{"formula": "4H-SiC", "case": "phosphorus-on-carbon substitution adjacent to interstitial oxygen (P_C–O_i), 4H polytype, charge 0, spin 1/2, on the quasi-cubic site of C, about C1 symmetry, nucleus: Si with 1 O at 1.62 Å and 3 C at 1.85 to 1.89 Å, with the most spin", "xc": "HSE", "remark": "this charge is never the stable one; probably depends on the cell's size; sensitive to the k-mesh; the isotropic part lacks core polarization", "²⁹Si a_iso [MHz]": -110, "anisotropic HF interaction constant b for ²⁹Si (defined by A∥ = a + 2b) [MHz]": -15.4}
{"formula": "diamond cubic Si", "sg": "Fd-3m", "case": "In on Si's site next to interstitial Cr, charge +1, spin 2, about Cs symmetry, nucleus: Si with 4 Si at 2.33 to 2.36 Å, 4.89 Å from the atom with the most spin", "xc": "DD-PBE0 on HSE06 geometries", "remark": "the isotropic part lacks core polarization", "²⁹Si a_iso [MHz]": -7.69, "anisotropic HF interaction constant b for ²⁹Si (defined by A∥ = a + 2b) [MHz]": -0.83}